We ran PET-MAD-S 1.6 (machine-learned potential) on In3ScS6 (R3) and found that its volume is 22.1 Å³ per atom. When PuNaCO5 (P6_3/mmc) is calculated with r2SCAN, the single-crystal elastic constant C44 is 12.05 GPa, the maximum local spin moment is 2.415 μB, the Poisson's ratio from the Hill-averaged bulk and shear moduli is 0.275, the v_L (polycrystal) is 3.778 km/s, the polycrystalline shear wave velocity is 2.106 km/s and the Debye temperature derived from elastic moduli is 298.9 K. When AlPt2Mn (Cmmm) is calculated with WC (remark: not the ground state), the average DOS within approximately ±0.2 eV of the Fermi level is 0.386 states/eV per atom, the average band velocity magnitude at E_F is 4.956 10⁵ m/s, the spin polarisation near the Fermi level is -9.80 % and the maximum local spin moment is 3.683 μB. When Al6Co6Ti (Immm) is calculated with r2SCAN, the heat of formation is -0.37 eV atom⁻¹. When C26H17F2NO4 (P-1) is calculated with rVV10, the theoretical bandgap energy is 2.80 eV. When bcc W (uniaxially strained by -2.25% along [111]) is calculated with PBEsol (remark: doubtful), the E_strain is 12.04 meV per atom. We ran MVS on InNb3O9 (P6mm) and found that its average DOS within approximately ±0.4 eV of the Fermi level is 0.324 states/eV per atom. When Ni2KS2 (I4/mmm) is calculated with PBEsol+DMFT, the largest local d moment surviving at long times in the paramagnet is 0.251 μB, the instantaneous d-shell moment (maximum over sites) is 1.066 μB and the mass enhancement m*/m is 1.632.